According to r2SCAN, NbTiCN [P3m1, #156] has a density of states within about 0.2 eV of the Fermi energy of 0.409 states/eV per atom and a ⟨vF⟩ of 3.422 10⁵ m/s. At the PBEsol level, MnCoPd₃Ni₃ [P4̄m2, #115] ((100)-plane biaxial strain: +1.5%) shows a density of states within about 0.2 eV of the Fermi energy of 1.143 states/eV per atom, a spin polarization ratio near the Fermi energy of -63.41 %, a highest spin magnetic moment among all atomic sites of 3.509 Bohr magnetons, an E(ε) − E(0) of 3.175 meV per atom and a mean in-plane normal stress in the tension-positive convention of 2.700 GPa. At the r2SCAN+rVV10 level, ZrHg₃ [Pm3̄m, #221] shows a density of states within about 0.2 eV of the Fermi energy of 0.826 states/eV per atom and a ⟨vF⟩ of 3.986 10⁵ m/s. At the r2SCAN level, PtNi₃SiGe₃ [Pm, #6] shows a density of states within about 0.2 eV of the Fermi energy of 0.291 states/eV per atom. At the PW91 level, a 2D slab of FeCoSeTe (remark: doubtful) shows a density of states within about 0.2 eV of the Fermi energy of 0.494 states/eV per atom. At the r2SCAN level, AgNi₃In₂ [P6̄m2, #187] shows a density of states within about 0.2 eV of the Fermi energy of 0.551 states/eV per atom. At the r2SCAN level, Hf₂Ti₃N₅ [Immm, #71] shows a density of states within about 0.2 eV of the Fermi energy of 0.372 states/eV per atom. According to PBEsol, LaIn₃ [Pm3̄m, #221] has a density of states within about 0.2 eV of the Fermi energy of 0.517 states/eV per atom, a ⟨vF⟩ of 5.893 10⁵ m/s, a polycrystalline shear modulus in the Voigt-Reuss-Hill approximation of 31.36 GPa, a Hill Young's modulus EH of 79.60 GPa, an elastic modulus C11 of 95.82 GPa and an elastic modulus C12 of 38.32 GPa. At the PBEsol level, PdNi₂ [Immm, #71] shows a density of states within about 0.2 eV of the Fermi energy of 1.625 states/eV per atom, a ⟨vF⟩ of 2.472 10⁵ m/s, a spin polarization ratio near the Fermi energy of -80.61 % and a highest spin magnetic moment among all atomic sites of 0.702 Bohr magnetons. At the PBEsol level, Hf₃Nb₂N₅ [R3̄m, #166] (-0.5% [11̄00] uniaxial strain) shows a density of states within about 0.2 eV of the Fermi energy of 0.345 states/eV per atom, an E(ε) − E(0) of 0.326 meV per atom and a σ (uniaxial, tension positive) of -1.882 GPa. According to LDA, ZrTiNb₂Si₄ [Pmm2, #25] has a density of states within about 0.2 eV of the Fermi energy of 0.509 states/eV per atom. At the r2SCAN level, AgYTe2 [P4/mmm] (at 1 GPa) shows a density of states within about 0.2 eV of the Fermi energy of 0.251 states/eV per atom and a ⟨vF⟩ of 4.937 10⁵ m/s.